With HSE06+SOC, we obtain for the Al0.5625Ga0.4375As0.4375Sb0.5625/Hg0.25Mg0.75S0.875Te0.125 heterojunction, (110) orientation, at the in-plane lattice constant of InP (remark: this method failed a lab check: barrier for electrons) a CBO (Hg0.25Mg0.75S0.875Te0.125 relative to Al0.5625Ga0.4375As0.4375Sb0.5625) of -0.674 eV.
Calculations on Al0.6875Ga0.3125As0.5625P0.4375/AlP on GaP(001) with HSE06+SOC yield a CBO (AlP relative to Al0.6875Ga0.3125As0.5625P0.4375) of -0.242 eV, a VBO (Al0.6875Ga0.3125As0.5625P0.4375 relative to AlP) of 0.647 eV, a theoretical energy gap of Al0.6875Ga0.3125As0.5625P0.4375 of 1.80 eV and a theoretical energy gap of AlP of 2.20 eV.
With HSE06+SOC, we obtain for the Ga0.625Al0.375As/Al0.25Ga0.75As0.375P0.625 heterojunction, (001) orientation, at the in-plane lattice constant of GaAs a CBO (Al0.25Ga0.75As0.375P0.625 relative to Ga0.625Al0.375As) of -0.139 eV, a VBO (Ga0.625Al0.375As relative to Al0.25Ga0.75As0.375P0.625) of 0.103 eV, a theoretical energy gap of Ga0.625Al0.375As of 1.81 eV and a theoretical energy gap of Al0.25Ga0.75As0.375P0.625 of 1.78 eV.
Calculations on the Zn0.9375Cd0.0625O/zinc oxide heterojunction, (0001) orientation, at the in-plane lattice constant of GaN with HSE06+SOC yield a CBO (ZnO relative to Zn0.9375Cd0.0625O) of 0.172 eV, a theoretical energy gap of Zn0.9375Cd0.0625O of 2.26 eV and a theoretical energy gap of ZnO of 2.46 eV.